Calculated properties

In4HfSn2O12 in P1 | r2SCAN+rVV10 (remark: doubtful: it includes the strain energy of another functional's geometry) | energy of mixing from In4Sn3O12 and In4Hf3O12 in the P1 structure -6.749 meV/atom